Formula & Symmetry & System & Functional & Remark & E$_{f}$ [eV] \\
\hline
rhombohedral Hf$_{3}$Ti$_{2}$C$_{2}$N$_{3}$ & R-3m & neutral hafnium vacancy ($\mathrm{V_{Hf}}$) (next to 6 N), 40-atom supercell, referenced to the pure elements & SevenNet-l3i5 (machine-learned potential) & - & 2.82 \\
trigonal Sc$_{6}$RuP$_{2}$ & P31m & neutral ruthenium-on-phosphorus antisite defect ($\mathrm{Ru_{P}}$), 27-atom supercell, referenced to the pure elements & DFT (PBEsol) & - & 2.48 \\
trigonal CdHg$_{3}$Zn$_{2}$S$_{6}$ & P3m1 & neutral sulfur vacancy ($\mathrm{V_{S}}$) (site 6 of 6), 36-atom supercell, referenced to the pure elements & hybrid DFT (HSE06) & - & 2.29 \\
triclinic Au$_{5}$Ag$_{2}$ & P-1 & neutral silver vacancy ($\mathrm{V_{Ag}}$), in the silver-rich limit, using a cell of 28 atoms & GAM & doubtful: it includes the strain energy of another functional's geometry & 0.49 \\
monoclinic Ga$_{2}$Al$_{3}$BAs$_{6}$ & Cm & neutral boron vacancy ($\mathrm{V_{B}}$), 72-atom supercell, referenced to the pure elements & hybrid DFT (HSE06) & doubtful: it includes the strain energy of another functional's geometry & 1.84 \\
W3Mo5 & P4mm & neutral W-on-Mo antisite (site 1 of 4), 32-atom cell, W-rich & r2SCAN+SOC & doubtful: it includes the strain energy of another functional's geometry & 0.02 \\
cubic BaSi$_{2}$ & - & neutral silicon vacancy ($\mathrm{V_{Si}}$), in the silicon-rich limit, using a cell of 24 atoms & DFT (r2SCAN) & - & 1.04 \\
tetragonal MgRh$_{2}$Ni & I-4m2 & neutral interstitial nitrogen atom ($\mathrm{N_{i}}$), 32-atom supercell, referenced to the pure elements & r2SCAN+rVV10 & - & 0.31 \\
filled beta-Mn-type Mo$_{3}$Ni$_{2}$N & - & neutral nitrogen vacancy ($\mathrm{V_{N}}$), 24-atom supercell, referenced to the pure elements & DFT (r2SCAN) & - & 2.28 \\
orthorhombic Y$_{4}$Au$_{3}$Zn & Pmm2 & neutral yttrium-on-gold antisite defect ($\mathrm{Y_{Au}}$) (site 2 of 3), 32-atom supercell, referenced to the pure elements & DFT (PBEsol) & - & 2.86 \\
V4W3 & I4/mmm & neutral V-on-W antisite (8-fold site), 35-atom cell, V-rich & hybrid DFT (HSE06) & doubtful: it includes the strain energy of another functional's geometry & 0.05 \\
tetragonal TiCoAl$_{2}$ & P4/mmm & neutral aluminum vacancy ($\mathrm{V_{Al}}$), 32-atom supercell, referenced to the pure elements & DFT (LDA) & doubtful: it includes the strain energy of another functional's geometry & 3.54 \\
orthorhombic Y$_{4}$IrTe$_{3}$ & Cmmm & neutral yttrium-on-tellurium antisite defect ($\mathrm{Y_{Te}}$) (site 1 of 2), 32-atom supercell, referenced to the pure elements & DFT (r2SCAN) & - & 5.44 \\
tetragonal Mg$_{2}$Pd$_{9}$Au & P4/mmm & neutral magnesium-on-palladium antisite defect ($\mathrm{Mg_{Pd}}$) (site 1 of 4), 24-atom supercell, referenced to the pure elements & r2SCAN+SOC & - & -1.62 \\
hexagonal Ta$_{2}$NbWS$_{8}$ & P-6m2 & neutral niobium-on-tantalum antisite defect ($\mathrm{Nb_{Ta}}$), 36-atom supercell, referenced to the pure elements & HSE06+D3(BJ) & doubtful: it includes the strain energy of another functional's geometry & 0.06 \\
rhombohedral Cd$_{7}$S$_{3}$SeTe$_{3}$ & R3m & neutral tellurium vacancy ($\mathrm{V_{Te}}$) (site 3 of 3), 42-atom supercell, referenced to the pure elements & MS-B86bl & doubtful: it includes the strain energy of another functional's geometry & 1.96 \\
rhombohedral TaNb$_{5}$C$_{3}$ & R3 & neutral tantalum self-interstitial ($\mathrm{Ta_{i}}$), 36-atom supercell, referenced to the pure elements & hybrid DFT (HSE06) & doubtful: it includes the strain energy of another functional's geometry & 7.08 \\
trigonal Nb$_{3}$AlC$_{2}$N$_{2}$ & P3m1 & neutral nitrogen-on-carbon antisite defect ($\mathrm{N_{C}}$) (site 1 of 2), 32-atom supercell, referenced to the pure elements & OFR2 & doubtful: it includes the strain energy of another functional's geometry & -2.00 \\
monoclinic ordered In$_{0.125}$Ga$_{0.625}$Al$_{0.25}$P & Pm & neutral interstitial hydrogen atom ($\mathrm{H_{i}}$), 32-atom supercell, referenced to the pure elements & DFT (LDA) & doubtful: it includes the strain energy of another functional's geometry & 1.73 \\
HgTl2SnI4 & C2/m & neutral He interstitial, 24-atom cell, from the pure elements & DFT (r2SCAN) & - & 0.39 \\
rhombohedral Y$_{8}$SiSe$_{3}$S$_{4}$ & R-3m & neutral yttrium self-interstitial ($\mathrm{Y_{i}}$), 32-atom supercell, referenced to the pure elements & MACE-MPA-0 (machine-learned potential) & - & 5.53 \\
monoclinic AgCuSnTe$_{3}$ & P2$_{1}$/m & neutral interstitial hydrogen atom ($\mathrm{H_{i}}$), 24-atom supercell, referenced to the pure elements & r2SCAN-L & doubtful: it includes the strain energy of another functional's geometry & 0.39 \\
rhombohedral Mg$_{3}$Zn$_{4}$S$_{2}$Se$_{5}$ & R3m & neutral magnesium vacancy ($\mathrm{V_{Mg}}$) (next to 3 S and 1 Se), 42-atom supercell, referenced to the pure elements & MACE-MPA-0 (machine-learned potential) & - & 4.71 \\
cubic Sc$_{2}$PdCu & Fm-3m & neutral copper vacancy ($\mathrm{V_{Cu}}$), 32-atom supercell, referenced to the pure elements & DFT (PBEsol) & - & 0.99 \\
tetragonal EuNiGe$_{3}$ & I4mm & neutral interstitial xenon atom ($\mathrm{Xe_{i}}$), 25-atom supercell, referenced to the pure elements & optPBE-vdW & doubtful: it includes the strain energy of another functional's geometry & 10.33 \\
tetragonal ordered ZnSi$_{0.5}$Ge$_{0.5}$P$_{2}$ & I-4 & neutral zinc vacancy ($\mathrm{V_{Zn}}$) (site 2 of 2), 40-atom supercell, referenced to the pure elements & hybrid DFT (HSE06) & doubtful: it includes the strain energy of another functional's geometry & 4.03 \\
rhombohedral Y$_{3}$Sc$_{2}$ & R-3m & neutral yttrium vacancy ($\mathrm{V_{Y}}$) (next to 3 Sc and 9 Y), in the yttrium-rich limit, using a cell of 35 atoms & DFT (r2SCAN) & - & 1.79 \\
cubic Rb$_{2}$TiF$_{6}$ & - & neutral titanium vacancy ($\mathrm{V_{Ti}}$), 36-atom supercell, referenced to the pure elements & DFT (r2SCAN) & - & 20.55 \\
Sc4IrAl3 & Pmmm & neutral Ir-on-Sc antisite (next to 4 Al, 4 Ir and 6 Sc), 32-atom cell, from the pure elements & DFT (PBEsol) & - & 0.74 \\
cubic Li$_{2}$RhGa & F-43m & neutral rhodium vacancy ($\mathrm{V_{Rh}}$), 32-atom supercell, referenced to the pure elements & rSCAN & doubtful: it includes the strain energy of another functional's geometry & 1.29 \\
orthorhombic CsKAgSb & Ama2 & neutral potassium vacancy ($\mathrm{V_{K}}$), 32-atom supercell, referenced to the pure elements & DFT (r2SCAN) & - & 1.54 \\
tetragonal ScTiAl$_{6}$ & P4/mmm & neutral aluminum-on-scandium antisite defect ($\mathrm{Al_{Sc}}$), 32-atom supercell, referenced to the pure elements & optB86b-vdW & doubtful: it includes the strain energy of another functional's geometry & 2.54 \\